AlAu3Pd (#12), neutral Au interstitial (Au_i), 30-atom cell, from the pure elements / r2SCAN+SOC (remark: doubtful: it includes the strain energy of another functional's geometry) / E_form 2.27 eV
Ru5TiSi4 (#123), (101) facet, 8.6 Å film / HISS / calculated energy gap 0.00 eV